compound; symmetry; case; method; root-mean-square displacement of atoms from their ideal lattice positions [Å]; ε_max, largest principal strain against the volume-matched perfect crystal, in any cell, ±2 pp [%]
Al3Sc (scandium trialuminide); Pm-3m; In randomly substituted for Al, 25.0 per 100 lattice sites, or 33% of the Al sites; DFT-PBEsol; 0.08; 0.1